Calculated properties

* Mg2HfPd3 intermetallic (Cmmm, #65): DFT (r2SCAN) width of the energy range where the principal components of Re ε differ in sign 0.00 eV, average interband ε₂ between 800 and 2500 nm 30
* PdAu2Sn3 intermetallic (R-3c, #167): DFT (r2SCAN) width of the energy range where the principal components of Re ε differ in sign 0.00 eV, average interband ε₂ between 800 and 2500 nm 44
* Mg3Ir intermetallic (Pnma, #62): DFT (r2SCAN) width of the energy range where the principal components of Re ε differ in sign 0.00 eV, average interband ε₂ between 800 and 2500 nm 31
* lanthanum magnesium iron carbide (La2MgFeC) (P4/mmm, #123): DFT (r2SCAN) width of the energy range where the principal components of Re ε differ in sign 0.00 eV, average interband ε₂ between 800 and 2500 nm 34
* Sr2Pd5Ag12 intermetallic (R-3m, #166): DFT (r2SCAN) width of the energy range where the principal components of Re ε differ in sign 0.00 eV, average interband ε₂ between 800 and 2500 nm 29
* nickel gallium antimonide (Ni12GaSb3) (P4/mmm, #123): DFT (r2SCAN) width of the energy range where the principal components of Re ε differ in sign 0.00 eV, average interband ε₂ between 800 and 2500 nm 48
* lanthanum iridium sulfide (La6IrS5) (C2/m, #12): r2SCAN+rVV10 width of the energy range where the principal components of Re ε differ in sign 0.00 eV, average interband ε₂ between 800 and 2500 nm 26
* SrCa2Al4 intermetallic (Immm, #71): DFT (r2SCAN) width of the energy range where the principal components of Re ε differ in sign 0.19 eV, average interband ε₂ between 800 and 2500 nm 17
* Ti2V5Mo4 (C2/m): DFT (r2SCAN) width of the energy range where the principal components of Re ε differ in sign 0.00 eV, average interband ε₂ between 800 and 2500 nm 51
* V3Mo2Rh intermetallic (P4/mmm, #123): DFT (r2SCAN) width of the energy range where the principal components of Re ε differ in sign 0.00 eV, average interband ε₂ between 800 and 2500 nm 82
* calcium nickel iridium antimonide (Ca2NiIr3Sb4) (P-4m2, #115): DFT (r2SCAN) width of the energy range where the principal components of Re ε differ in sign 0.00 eV, average interband ε₂ between 800 and 2500 nm 35
* Ca5In intermetallic (P4/mmm, #123): DFT (r2SCAN) width of the energy range where the principal components of Re ε differ in sign 0.00 eV, average interband ε₂ between 800 and 2500 nm 30